Simulation summary

Q: What does HSE12 give for CdGaAlSSe3 [P1] (-1% isotropic strain within the (001) plane)?
A: The calculated electronic band gap is 3.33 eV.

Q: What does WC give for TaCuAl [P-62m] (lattice parameters set to TaIrAl values)?
A: The DOS near EF (about ±0.2 eV) is 0.758 states/eV per atom.

Task: estimate the r2SCAN result for SrSn2Br5Cl [Cm] (lattice parameters set to SrPb2Br5Cl values) (remark: without LO-TO splitting).
Answer: top zone-centre optical mode 183 1/cm

Q: What does OFR2 give for cubic BaMoO3 (-0.5% uniaxial deformation along [001])?
A: The DOS near EF (about ±0.2 eV) is 0.378 states/eV per atom, the E(ε) − E(0) is 0.184 meV/atom and the uniaxial tensile stress (negative in compression) is -1.010 GPa.